Simulation summary

Within DFT-r2SCAN, Nb7Ga3 in No. 12 is found to have a ρλ figure of merit along the worst transport axis of 22.9 ×10⁻¹⁶ Ω m².

La6Ga11TaO28 in No. 5 was studied in DFT-HSE06, where its computed band gap with SOC equals 5.30 eV.

Al2MoO6 in No. 136 was studied in DFT-r2SCAN, where its conduction-band effective mass equals 1.10 m_e.

La8GeAs3Te4 in R-3m was studied in r²SCAN+rVV10, where its rigidity modulus equals 36.3 GPa, its E-modulus equals 91.7 GPa, its ν equals 0.26, its ρ equals 6.28 g/cc, its bulk modulus equals 64.3 GPa and its universal anisotropy factor AU equals 1.6.

Ba2ZnPaO6 in No. 225 was studied in DFT-HSE06, where its computed VBM–CBM gap equals 0.00 eV.

Within r²SCAN+rVV10, BiAlSCl4 in No. 82 is found to have an electron DOS effective mass of 8.2 m_e, an effective density of states at the conduction band edge at 300 K of 5.9e+20 cm⁻³, a splitting between the lowest and second-lowest conduction bands of 0.02 eV, a hole effective mass mp* of 28 m_e, a DOS effective mass m*_DOS (holes) of 16 m_e and a valence band effective density of states Nv at 300 K of 1.6e+21 cm⁻³.

Within DFT-HSE06, Ba2IrH5 in No. 107 is found to have a computed VBM–CBM gap of 0.79 eV.

Cd2P2Se6 (cadmium phosphorus triselenide) in No. 12 was studied in DFT-HSE06, where its computed VBM–CBM gap equals 2.06 eV. As measured, Cd2P2Se6 (rhombohedral, R-3) has a band gap of 2.28 eV.

Y3Cu5 in No. 63 was studied in DFT-r2SCAN, where its N(EF) equals 0.62 per eV per atom.

Rb3Sr2PtO6 in C2/m was studied in DFT-r2SCAN, where its absolute value of the spin moment μS at the Pt site (SOC included) equals 0.16 μB.

La3CuSiS7 in P63 was studied in DFT-r2SCAN, where its S 3p electron count per atom (filled states) equals 4.7 and its S 3p-band center vs. VBM (occupied states) equals -2.44 eV.

Within r²SCAN shifted to the HSE06 gap, Ac2ONF in No. 156 is found to have an ordinary-ray index of refraction at a wavelength of 589 nm of 2.22 and a refractive index for 589 nm light polarised parallel to the c-axis of 2.33.

CuAgZn4 in P4/mmm was studied in DFT-r2SCAN, where its N(EF) equals 0.19 per eV per atom.

TlPuBr5 in No. 15 was studied in r²SCAN+rVV10, where its absolute value of the spin moment μS at the Pu site (SOC included) equals 3.81 μB and its total spin magnetic moment with spin-orbit coupling equals 3.86 μB per formula unit.

Within DFT-r2SCAN, Ba3ZnSi2 in No. 14 is found to have a rigidity modulus of 9.5 GPa, an E-modulus of 25.4 GPa, a ν of 0.34, a ρ of 3.92 g/cc, a bulk modulus of 25.8 GPa and a universal anisotropy factor AU of 1.1.

CoRuF5 in No. 15 was studied in r²SCAN+U shifted to the HSE06 gap, where its refractive index (589 nm, 18° from c) equals 1.70, its index of refraction at 14° to the b-axis for a wavelength of 589 nm equals 1.71 and its n (λ = 589 nm, E at 36° to a) equals 1.76.

La2PtAs in No. 63 was studied in r²SCAN+rVV10, where its shortest La–As bond length equals 3.00 Å and its nearest-neighbour Pt–Pt distance equals 3.03 Å.

Within DFT-r2SCAN, Ta3Mo7 in C2/m is found to have a width of the photon-energy range with hyperbolic dispersion of 0.00 eV and a mean interband ε″ (800–2500 nm) of 34.

Within r²SCAN with spin–orbit coupling, NiAuSe2 in No. 166 is found to have a MAE/V of 0.89 MJ/m³ and a MAE of 0.46 meV per magnetic atom.

Within DFT-r2SCAN, Ba3AlSb2O9 in No. 164 is found to have a heat of formation of -2.51 eV/atom.

Within DFT-r2SCAN, La2Mn2Ge2C in No. 12 is found to have an elastic stiffness C46 of 4.5 GPa.

Within DFT-r2SCAN, Sc4TeSe2 in No. 63 is found to have a ⟨q_Bader⟩(Sc) of 1.30 e, a ⟨q_Bader⟩(Te) of -1.72 e and a ⟨q_Bader⟩(Se) of -1.74 e.

BiCdO2At in No. 11 was studied in DFT-HSE06, where its computed VBM–CBM gap equals 2.46 eV.

Within DFT-r2SCAN, Ti3Nb2Mn in No. 11 is found to have a Drude plasma frequency of 3.13 eV, a root-mean-square Fermi velocity of 2.44 ×10⁵ m/s, a bulk resistivity × electron mean free path of 13.9 ×10⁻¹⁶ Ω m², a minimum plasma frequency of 3.02 eV, an ωp,max of 3.33 eV and a product of resistivity and electron mean free path along the most favourable axis of 12.7 ×10⁻¹⁶ Ω m².